Calculated properties

Crystal, Space group, Functional, Result
AlInTe3, #14, r2SCAN+rVV10, average QTAIM charge of In 0.89 e; average QTAIM charge of Al 1.98 e; average QTAIM charge of Te -0.96 e
SnPtMnO6, #102, r2SCAN+U, average QTAIM charge of Mn 2.06 e; average QTAIM charge of Pt 1.73 e; average QTAIM charge of Sn 2.63 e; average QTAIM charge of O -1.07 e
In6LaBa5, #71, DFT (r2SCAN), average QTAIM charge of Ba 1.12 e; average QTAIM charge of La 1.23 e; average QTAIM charge of In -1.14 e
NbLi6CsO6, #166, DFT (r2SCAN), average QTAIM charge of Cs 0.74 e; average QTAIM charge of Li 0.88 e; average QTAIM charge of Nb 2.85 e; average QTAIM charge of O -1.48 e
NaBa2IO6, Fm-3m, DFT (r2SCAN), average QTAIM charge of Na 0.88 e; average QTAIM charge of Ba 1.62 e; average QTAIM charge of I 3.62 e; average QTAIM charge of O -1.29 e
Ca3Rh4Sn4, I-43m, DFT (r2SCAN), average QTAIM charge of Ca 1.42 e; average QTAIM charge of Rh -0.98 e; average QTAIM charge of Sn -0.08 e
Pd5SnSe, P4/mmm, DFT (r2SCAN), average QTAIM charge of Pd -0.13 e; average QTAIM charge of Sn 0.88 e; average QTAIM charge of Se -0.22 e
Fe4Pd5Au, P4/mmm, DFT (r2SCAN), average QTAIM charge of Fe 0.61 e; average QTAIM charge of Pd -0.46 e; average QTAIM charge of Au -0.13 e
SnZnNi4, #12, DFT (r2SCAN), average QTAIM charge of Ni -0.17 e; average QTAIM charge of Zn 0.25 e; average QTAIM charge of Sn 0.45 e
GdNi12B6, R-3m, DFT (r2SCAN), average QTAIM charge of Gd 1.75 e; average QTAIM charge of Ni -0.01 e; average QTAIM charge of B -0.28 e
Ba(OH)2·3H2O, #62, r2SCAN+rVV10, average QTAIM charge of Ba 1.68 e; average QTAIM charge of O -1.31 e; average QTAIM charge of H 0.61 e
Ir2Ni2W3, #65, DFT (r2SCAN), average QTAIM charge of W 0.83 e; average QTAIM charge of Ni -0.33 e; average QTAIM charge of Ir -0.92 e
NbNi4Zn3, R-3m, DFT (r2SCAN), average QTAIM charge of Nb 1.17 e; average QTAIM charge of Ni -0.42 e; average QTAIM charge of Zn 0.17 e
Ni14FeTa, #123, DFT (r2SCAN), average QTAIM charge of Ta 1.31 e; average QTAIM charge of Fe 0.60 e; average QTAIM charge of Ni -0.14 e
Ag2Mg9La, #141, DFT (r2SCAN), average QTAIM charge of La 1.22 e; average QTAIM charge of Ag -4.13 e
Ba2In2Bi2As, C2/m, r2SCAN+rVV10, average QTAIM charge of Ba 1.25 e; average QTAIM charge of In 0.15 e; average QTAIM charge of Bi -0.70 e; average QTAIM charge of As -1.41 e
AuAg2Mg, #123, DFT (r2SCAN), average QTAIM charge of Mg 1.60 e; average QTAIM charge of Ag -0.30 e; average QTAIM charge of Au -1.01 e
Nb3CoS6, #182, DFT (r2SCAN), average QTAIM charge of Co 0.89 e; average QTAIM charge of Nb 1.61 e; average QTAIM charge of S -0.95 e
Ba2InO7H7, #15, DFT (r2SCAN), average QTAIM charge of Ba 1.66 e; average QTAIM charge of In 1.97 e; average QTAIM charge of O -1.31 e; average QTAIM charge of H 0.56 e
wolframite-type W2ScNaO8, -, DFT (r2SCAN), average QTAIM charge of Na 0.90 e; average QTAIM charge of Sc 2.15 e; average QTAIM charge of W 3.10 e; average QTAIM charge of O -1.16 e
Hf2Pd9Sn, P4/mmm, DFT (r2SCAN), average QTAIM charge of Hf 1.85 e; average QTAIM charge of Pd -0.50 e; average QTAIM charge of Sn 0.82 e
IrRu5Zr6, #71, DFT (r2SCAN), average QTAIM charge of Zr 1.58 e; average QTAIM charge of Ru -1.50 e; average QTAIM charge of Ir -2.00 e
GaTl2KI4, #10, r2SCAN+rVV10, average QTAIM charge of K 0.81 e; average QTAIM charge of Tl 0.59 e; average QTAIM charge of Ga 0.58 e; average QTAIM charge of I -0.64 e
Y4MnSn8, Pmm2, DFT (r2SCAN), average QTAIM charge of Y 1.58 e; average QTAIM charge of Mn 0.07 e; average QTAIM charge of Sn -0.80 e
In2BaCs2Br6, #12, r2SCAN+rVV10, average QTAIM charge of Cs 0.85 e; average QTAIM charge of Ba 1.56 e; average QTAIM charge of In 0.64 e; average QTAIM charge of Br -0.76 e
PtCuRbSe3, #11, r2SCAN+rVV10, average QTAIM charge of Rb 0.79 e; average QTAIM charge of Cu 0.35 e; average QTAIM charge of Pt 0.21 e; average QTAIM charge of Se -0.45 e
Zr4RhPd3, Pm, DFT (r2SCAN), average QTAIM charge of Zr 1.59 e; average QTAIM charge of Rh -1.74 e; average QTAIM charge of Pd -1.54 e
Na3Rb2IO6, #12, DFT (r2SCAN), average QTAIM charge of Rb 0.83 e; average QTAIM charge of Na 0.88 e; average QTAIM charge of I 3.54 e; average QTAIM charge of O -1.30 e
Sr2Rh3PtBi4, P-4m2, r2SCAN+rVV10, average QTAIM charge of Sr 1.43 e; average QTAIM charge of Rh -0.76 e; average QTAIM charge of Pt -0.96 e; average QTAIM charge of Bi 0.10 e
Y4Sb3S, #65, r2SCAN+rVV10, average QTAIM charge of Y 1.74 e; average QTAIM charge of Sb -1.79 e; average QTAIM charge of S -1.58 e
NaBiCrMoO8, I-4, DFT (r2SCAN), average QTAIM charge of Na 0.91 e; average QTAIM charge of Bi 2.17 e; average QTAIM charge of Cr 2.21 e; average QTAIM charge of Mo 2.75 e; average QTAIM charge of O -1.00 e
MgFe2B6, Immm, DFT (r2SCAN), average QTAIM charge of Mg 1.71 e; average QTAIM charge of Fe 0.50 e; average QTAIM charge of B -0.45 e